1. Sc4SSe3Te2, As substituting for Te in a sheet, 1 in 4: hybrid DFT (HSE06) (remark: doubtful) work function 5.80 eV
2. Zn3SeTe2 in P3m1, point defect Te(Se)^0, pure-element reservoirs, 24-atom supercell: DFT-PBE defect formation energy 0.39 eV
3. anti-NiAs-type niobium mononitride, point defect P(N), doped with 25% phosphorus: PW91 density of states within about 0.4 eV of the Fermi level 0.401 states/eV per atom
4. CoCuAl2 in Cmme: MACE-MPA-0 (machine-learned potential) (remark: without LO-TO splitting) top optical phonon 471 cm-1
5. PtAgCuZn intermetallic in Pmm2, (110) surface, 6.7 Å thick film: r2SCAN+D3(BJ)-ATM+SOC (remark: doubtful: the k-mesh, or the interpolation on it, may be too coarse) work function 4.85 eV
6. ZnInAlO4 in R3m, (11-20) surface, 6.6 Å film: DFT-PBEsol calculated smallest direct gap 1.793 eV
7. SnSb2Te4 in R-3m, two-dimensional (2D) nanosheet, 1L: DFT (LDA) ionization energy 5.02 eV
8. 2H-tantalum(IV) sulfide, two-dimensional (2D) nanosheet, 5-layer stack: DFT-PBE density of states within about 0.2 eV of the Fermi level 0.737 states/eV per atom
9. Si2CGe(11-20) surface in P3m1, 5.1 Å thick film: DFT-PBE (remark: doubtful: it includes the strain energy of another functional's geometry) surface energy 0.49 J/m2
10. Nb6C5N in P-31m: AM05 calculated band gap 0.00 eV
11. In4AlGa3O12 in R3: DFT-PBE density 6.431 g/cm³, mean distance to the nearest neighbour 2.024 Å, lattice constant a 5.317 Å, lattice constant c 28.07 Å, mean distance from Al to its 6 nearest neighbours 1.975 Å, mean distance from Ga to its 6 nearest neighbours 2.054 Å
12. vanadium monocarbide, (001)-oriented slab, ~8 Å thick, outermost V replaced by W: DFT-PBE density of states within about 0.2 eV of the Fermi level 0.559 states/eV per atom
13. MnFeCo2 intermetallic in P4mm, (110) surface, 6.9 Å thick film: MEAM (force field) surface energy 2.01 J/m2
14. ordered CdSe0.5Te0.5(11-20) surface in P3m1, 8.9 Å thick film: DFT (r2SCAN) calculated smallest direct gap 1.916 eV
15. MnP-type CrP in Pnma, (100) surface, 8.0 Å film: SevenNet-l3i5 (machine-learned potential) surface energy 2.48 J/m2
16. RuCoAl4 intermetallic in R-3m, (11-20) surface, 4.1 Å thick film: DFT-PBE density of states within about 0.2 eV of the Fermi level 0.594 states/eV per atom
17. W2Nb2S5Se3 in P3m1, vanadium substitutional on tungsten (next to 3 S and 3 Se), doped with 25% vanadium: PBE+D3(BJ) density of states within about 0.4 eV of the Fermi level 0.425 states/eV per atom, spin polarisation near the Fermi level -5.46 %, largest spin moment on one atom 0.740 μB
18. C15 Co2Sc, point defect V(Sc)^0, supercell size: 24 atoms: DFT-PBE density of states within about 0.4 eV of the Fermi level 1.171 states/eV per atom, spin polarisation near the Fermi level -55.73 %, largest spin moment on one atom 1.496 μB
19. W2MoS6 in Cm, sheet, 1 layer: HSE06@PBE ionization energy 5.96 eV
20. silver copper sulfide in Cmcm, point defect Zn(Cu), doped with 12.5% zinc: DFT-PBE lattice constant a 3.936 Å, lattice constant b 6.912 Å, lattice constant c 8.715 Å, mean distance from the doped site to its 3 nearest neighbours 2.321 Å, change in volume per atom 3.010 %
21. rock-salt indium(III) nitride(110) surface in Fm-3m, 11.7 Å thick film: DFT (LDA) density of states within about 0.2 eV of the Fermi level 0.198 states/eV per atom
22. ordered In0.5Ga0.5As(11-20) surface in P3m1, 4.2 Å thick film: DFT-PBE electron affinity 3.64 eV
23. Cd2ZnSe2Te in P3m1, point defect V(Se)^0 (next to 3 Cd and 1 Zn), pure-element reservoirs, 24-atom supercell: PBE+D3 (remark: doubtful: it includes the strain energy of another functional's geometry) defect formation energy 2.93 eV
24. ordered Cd0.5Hg0.5Se in P-4m2, point defect Al(Hg), 25% Al doping, +0.5% biaxial strain in the (001) plane: DFT-PBEsol calculated gap between filled and empty levels 0.000 eV